| Compound | Theory | Remark | EWF [eV] |
|---|---|---|---|
| crystalline Cu3Ta/a-Al2O3 gate stack | DFT-r2SCAN | a learned potential made the glass; this method failed its lab check | 4.188 |